Computed values

[r2SCAN+D3] Rh2O3 (R-3c): energy of formation = -0.89 eV per atom [experimental value: Rh2O3 (phase not stated): formation enthalpy = -383 kJ/mol (298 K)]